Computed values

DFT-PBEsol gives ZrTiZn (I4mm) a heat of formation of -0.1 eV/atom.
DFT-PBEsol gives MgNbNiZn (F-43m, no. 216) a heat of formation of -0.1 eV/atom.
DFT-r2SCAN gives LaZn3 (Pmmn, no. 59) a heat of formation of -0.3 eV/atom.
DFT (LDA) gives ZrPdSi (P-62m) (remark: doubtful: it includes the strain energy of another functional's geometry) a heat of formation of -1.0 eV/atom.
DFT-r2SCAN predicts that MgMoO4Sc (Imma, no. 74) has a heat of formation of -2.7 eV/atom.
DFT-HSE06 predicts that Al3As4GaInP (Cm, no. 8) has a heat of formation of -0.5 eV/atom.
DFT (LDA) predicts that CGeW2 (R3m, no. 160) (remark: doubtful: it includes the strain energy of another functional's geometry) has a heat of formation of 0.1 eV/atom.
DFT-HSE06 predicts that Co4Cu3Ge2 (P-3m1, no. 164) (remark: doubtful) has a heat of formation of 0.0 eV/atom.
DFT-HSE06 gives CInTa2 (R3m, no. 160) a heat of formation of -0.5 eV/atom.
r2SCAN+rVV10 predicts that In2Rh (P4/mmm, no. 123) (remark: doubtful: it includes the strain energy of another functional's geometry) has a heat of formation of -0.4 eV/atom.
DFT-HSE06 gives Li2AuH5 (I4mm) a heat of formation of -0.1 eV/atom.
MACE-MPA-0 (machine-learned potential) predicts that Ta2NbRu6Pt3 (C2/m) has a heat of formation of -0.4 eV/atom.